crystal & space group & case & method & remark & result \\
\hline
CoOF & P41212 & spins up-down-up-down & HSE06 & doubtful & calculated smallest direct gap 1.571 eV \\
Cd$_2$Zn$_2$SeTe$_3$ & P-4m2, no. 115 & - & evGW0@PBEsol & - & calculated smallest direct gap 1.509 eV; median optical excitation energy 5.136 eV \\